LuAgSe2 [No. 160] was studied in r²SCAN with spin-orbit coupling, where its r2SCAN overall share of conduction-band-edge spins along a single axis equals 48 % and its ΔE_valley (VBM, r2SCAN) equals 0.000 meV.
Zr3Rh2IrBi3 [No. 156] was studied in r²SCAN with spin-orbit coupling, where its r2SCAN overall share of conduction-band-edge spins along a single axis equals 50 % and its ΔE_valley (VBM, r2SCAN) equals 0.000 meV.